Computed values

Within rev-vdW-DF2, Mg2Ir5B2Ge in P4/mbm, #127 is found to have an average DOS within approximately ±0.4 eV of the Fermi level of 0.167 states/eV per atom.
Within PBEsol, Au replacing Ir (Au_Ir) in CoIrSi4 in P4/mmm, #123 (1 in 4) is found to have an average DOS within approximately ±0.4 eV of the Fermi level of 0.280 states/eV per atom.